HSE06 run on Cu2ZnSiTe2Se2 [C2, #5], carriers: holes finished: smallest eigenvalue of the HSE06 hole effective mass tensor = 0.21 m_e, m_h* in the heaviest direction (HSE06) = 1.15 m_e, assured m*_DOS,h (HSE06) = 0.43 m_e, hole Fermi surface complexity factor (HSE06) = 1.1, assured valence-band Fermi surface complexity factor N_v*K* from HSE06 = 1.1, HSE06 minimum direct VB1–VB2 splitting near the VBM = 0.07 eV